Computed values

With r²SCAN+rVV10 shifted to the HSE06 gap, we obtain for C₁₆H₁₄CaN₂O₄ [C2/c] a n(0) of 1.82, an ε_inf of 3.31, a real part of the complex refractive index at 589 nm of 1.89, a birefringence Δn at long wavelengths of 0.459, a birefringence at a wavelength of 589 nm of 0.564 and an Abbe number (νd) of 14. Calculations on Sc₂GaAl [P4/mmm] with r²SCAN yield a mean atoms-in-molecules (AIM) basin volume for Sc of 12.4 Å3, a mean atoms-in-molecules (AIM) basin volume for Ga of 25.1 Å3 and a mean atoms-in-molecules (AIM) basin volume for Al of 25.6 Å3.